{"formula": "cubic SeV3", "sg": "#223", "case": "same cell size and shape as Nb3Se", "xc": "HSE03", "remark": "without LO-TO splitting", "maximum zone-center phonon frequency (no LO-TO splitting) [cm^-1]": 140}
{"formula": "cubic NiSi2", "sg": "#225", "case": "(110) biaxial strain, ε = -0.75%", "xc": "DFT-HSE06", "theoretical bandgap [eV]": 0.00}
{"formula": "tetragonal Al2Sc3Zn", "sg": "#123", "xc": "SCAN+rVV10", "density of states N(E) averaged over approximately E_F ± 0.2 eV [states/eV per atom]": 0.517}
{"formula": "Zr3AgZn2", "sg": "P4/mmm", "case": "-0.8% biaxial strain in the (001) plane", "xc": "PET-MAD-S 1.6 (machine-learned potential)", "minimum optical phonon frequency ω_min at the Γ point (imaginary modes negative) [cm^-1]": 82.07}
{"formula": "RbLiZnO2", "sg": "P3m1", "xc": "DFT-r2SCAN", "electron band mass [m_e]": 0.32}
{"formula": "monoclinic AsGa4In2P3Sb2", "sg": "#5", "xc": "optB88-vdW", "theoretical bandgap [eV]": 0.00}
{"formula": "rhombohedral S2ScTl", "sg": "#166", "xc": "DFT-PBEsol", "volume [Å^3/atom]": 22.3}
{"formula": "monoclinic MnNi2", "sg": "#12", "xc": "DFT-PBEsol", "remark": "not the ground state", "minimum optical phonon frequency ω_min at the Γ point (imaginary modes negative) [cm^-1]": 162.7}
{"formula": "orthorhombic Au2GeTe3", "sg": "#44", "xc": "DFT-PBEsol", "minimum optical phonon frequency ω_min at the Γ point (imaginary modes negative) [cm^-1]": 24.41}
{"formula": "hexagonal B2BaRh3", "sg": "#191", "case": "(0001) biaxial strain, ε = +2%", "xc": "SevenNet-0 (machine-learned potential)", "remark": "without LO-TO splitting", "maximum zone-center phonon frequency (no LO-TO splitting) [cm^-1]": 433}
{"formula": "rhombohedral GaSbTeZn", "sg": "#160", "xc": "DFT-PBEsol", "Debye temperature (elastic) [K]": 241.0}
{"formula": "rhombohedral AgBiCl6CuK", "sg": "#146", "xc": "DFT-HSE06", "theoretical bandgap [eV]": 3.68}